GGA-PBE gives CdCsClI2 (Pmmm) (biaxial ε_∥ = +0.5%, (010) plane) an E(ε) − E(0) of 0.114 meV atom⁻¹ and a mean in-plane normal stress in the tension-positive convention of 0.157 GPa.

CHGNet 0.3.0+D3(BJ) (machine-learned potential) gives TiF2Cl2 (Cmmm) (biaxial ε_∥ = -0.5%, (010) plane) an E(ε) − E(0) of 0.467 meV atom⁻¹ and a mean in-plane normal stress in the tension-positive convention of -0.710 GPa.

r2SCAN meta-GGA gives WHfO4 (P21) (+3.6% [100] uniaxial strain) an E(ε) − E(0) of 11.58 meV atom⁻¹ and an applied uniaxial stress (σ > 0 for tension) of 9.670 GPa.

PBE+D3 predicts that InBP2 (R3m) (biaxial ε_∥ = +1%, (0001) plane) has an E(ε) − E(0) of 1.466 meV atom⁻¹ and a mean in-plane normal stress in the tension-positive convention of 1.381 GPa.